Computed values

Al4SiO8 (P-4m2) by DFT-HSE06 => computed minimum vertical gap between the valence and conduction bands 7.42 eV; vs experimental value: Al4SiO8 (mullite, Pbam): band gap = 7.7 eV (single crystal, 2:1-mullite)
LiCuSe (F-43m) by DFT-r2SCAN => V/N 16 A^3/atom
Ga2MgN2 (P3m1) by DFT-r2SCAN => net spin moment 0.0 μB/atom
Nb2Ti2C3Br2 (P-3m1) by vdW-DF3-opt2 => V/N 14 A^3/atom